Calculated properties

With DFT-PBE, we obtain for rhombohedral Ag₆SiCrO₈ [R3, No. 146] (at the lattice parameters of Ag₆SiMoO₈) (remark: doubtful) an effective mass of electrons of 0.75 mₑ.